Simulation summary

When ferroelectric orthorhombic (Pca2_1) ZrO₂ with 1.56% uncompensated oxygen vacancies (per O site) ((111) film at 0% biaxial strain, Zr32O63 cell, uniform polarization reversal through the tetragonal structure) is calculated with r2SCAN+rVV10, the transition-state cell volume normalized per cation site is 33.92 Å3 and the computed band gap E_g (at the transition state) is 1.59 eV.